Calculated properties

With r2SCAN+U, we obtain for manganese(II) metavanadate (MnV2O6) (P-31m) an E above hull of 75 meV per atom and a density ρ of 4.56 g cm⁻³. Calculations on Al10Cu2La (Fmmm) with r2SCAN yield a magnitude of the Cu quadrupole coupling constant of 9.77 MHz and a highest ν_NQR(Cu) of 4.90 MHz.